Simulation summary

formula; case; functional; remark; result
aqueous cleavage of the Ga-O bond of Ga(OH)2(H2O)-OZn(OH)(H2O)2 (a cluster model of an oxide of In, Ga, Zn or Sn, such as IGZO or ITO) by F⁻; 3 additional explicit waters, etchant concentration 1 mol/L, via initial coordination of the entering group to the metal; ωB97M-V/SMD//B3LYP-D4; "this method missed its lab check; includes the metal's uptake of water; the metal may hold too few waters; forms with a further bridge, which can be much lower, were left out"; "Gibbs energy of the reactant complex relative to the separated reactants (25 °C) 3.4 kJ/mol; Gibbs energy of the first transition state relative to the separated reactants (Ga-F forms, 25 °C) 26.3 kJ/mol; Gibbs energy of the intermediate relative to the separated reactants (with the bond whole and a new group other than water on the metal, 25 °C) 4.1 kJ/mol; Gibbs energy of the second transition state relative to the separated reactants (Ga-O breaks, 25 °C) 27.8 kJ/mol; Gibbs energy of the product complex relative to the separated reactants (25 °C) 21.5 kJ/mol"
transition state of the gas-phase ligand exchange Si(CH3)3(N(CH3)2) + Al(CH3)3 → Si(CH3)4 + Al(N(CH3)2)(CH3)2; singlet-state reaction; ωB97X-D3(BJ); -; "Al-N distance (forming bond) 1.91 Å; Al-N Mayer bond order (forming bond) 0.64"
interstitial N in a heterostructure of monoclinic HfO2(010) between TiN(001) electrodes; at interface 1, 2.1 Å away from the last atomic plane of the electrode, 9.4×10¹³ cm⁻²; PBEsol; "one site in one model; the defect moves or rebonds away from this site"; "number of Bader electrons that the electrode gains from the defect -1.29; Bader charge of the N atom -1.71 e"
freestanding (100)-oriented tetragonal HfO2 (P42/nmc) thin film with a thickness of 8 cation layers; indices for (a, b, c) = (3.6, 3.6, 5.2) Å, 3 NH3(ads) per 37 Å² on each side; r²SCAN+rVV10; "not checked against measurements; some molecules are loosely bound and turn easily; sensitive to the arrangement of H"; change from the bulk in the spacing between cation layers 7 and 8 (counted from the face with the higher vacuum level) -15.7 %
aqueous cleavage of the Si-N bond of Si(OH)3-NHSiH3 (a cluster model of silicon nitride) by NH2OH (by its O); microsolvated by 3 extra waters, 1 mol/L etchant, associative route; ωB97M-V/C-PCM//B3LYP-D4; "this method missed its lab check; ωB97M-V's Si-N barriers are far below those from measured etch rates"; "Gibbs energy barrier at 25 °C (largest rise from the reactants or any minimum reached first) 89.5 kJ/mol; log10 of the Eyring rate per bond in s⁻¹ (25 °C, 1 mol/L of etchant) -2.9"
clean (110) surface of tungsten; "surface W atom (bonded to 10 W, and to Cl of the adsorbate; level with the adsorbate-free surface's top heavy atom; one of 2 alike) beside the adsorbed product of the step HfCl4 → HfCl3* + Cl*, coverage 0.88 × 10¹⁴ cm⁻²"; RPBE ΔSCF on r²SCAN+rVV10 geometries; "its lab check passed, but had no case like this; the product may have lower forms"; "core-level W 4f7/2 binding energy (from the Fermi level, calibrated to one measured line) 31.23 eV; core-level W 4f7/2 binding-energy shift (relative to the substrate's own line) -0.16 eV"
hcp-Ti (21-34) twin GB; -; LDA + Landauer transport; "the same calculation in r2SCAN missed its lab check; its magnetic state is unsure"; "specific resistance 1.97 fΩ m²; mean electron reflection probability 56.7 %; Landauer conductance per area 0.2872 ×10¹⁵ S/m²"
amorphous In-Ga-Zn oxide (In:Ga:Zn = 5:1:6); "In atom (neighbours O at 2.04, 2.05, 2.07 and 2.17 Å; nearest metal Zn at 2.92 Å; 2.27 Å from the defect) at an O vacancy (charge +1; the missing O was bonded to 1 In and 2 Zn; nearest metals Zn at 1.9 Å, Zn at 1.9 Å, In at 2.3 Å, Zn at 2.8 Å and Zn at 3.1 Å)"; r2SCAN; "not checked against measurements; a learned potential made the glass; it may ionize in a larger cell; this method's Ga and In couplings were 30 to 70% too small in two measured radicals; the isotropic part lacks core polarization; this form is never the stable one in HSE06"; "isotropic ¹¹⁵In hyperfine coupling 208 MHz; principal ¹¹⁵In hyperfine value (smallest in size) 196 MHz; principal ¹¹⁵In hyperfine value (middle in size) 198 MHz; principal ¹¹⁵In hyperfine value (largest in size) 230 MHz"